| Crystal | Space group | Theory | Imaginary part of the interband dielectric function at 0.5 eV | Imaginary part of the interband dielectric function at 0.75 eV | Imaginary part of the interband dielectric function at 1 eV | Imaginary part of the interband dielectric function at 1.25 eV | Imaginary part of the interband dielectric function at 1.5 eV | Imaginary part of the interband dielectric function at 2 eV |
|---|---|---|---|---|---|---|---|---|
| ScZr4Pd5 | P4/mmm | r2SCAN meta-GGA | 76 | 45 | 26 | 19 | 14 | 6.6 |